DFT results

Ba8Sb5S (#82) | r2SCAN+rVV10 | average Ba Bader charge 1.28 e | average Sb Bader charge -1.74 e | average S Bader charge -1.50 e
CuRuO3F (#2) | HSE06 hybrid DFT | calculated energy gap 1.95 eV
BaAuIn (P-62m) | r2SCAN meta-GGA | Re(ε) at 633 nm -7.2 | dielectric loss factor ε″ at 633 nm wavelength 14
LaIrPdSn2 (#11) | r2SCAN meta-GGA | ħω_p (intraband, unscreened) 4.16 eV | unscreened plasma energy (minimum over polarisation directions) 2.74 eV | lowest volume plasmon energy E_p 13.61 eV | plasmonic figure of merit −ε′/ε″ at 633 nm 0.29 | fraction of incident sunlight absorbed by an opaque specimen 42 % | visible light transmission (VLT) through a 10 nm film 40 %